Computed values

Crystal & System & Functional & Remark & Ea from the adsorbed reactant [eV] \\
\hline
RhCl(CO)2(a) → RhCl(CO)(a) + CO(a) on zinc-precovered rhodium (111) at 15.9 Zn nm⁻² & cell cross-section 1.01 nm^2 & optB88-vdW//rev-vdW-DF2 & the same calculation in rev-vdW-DF2 missed its lab check on clean surfaces' barriers; it may split as it lands & 0.94 \\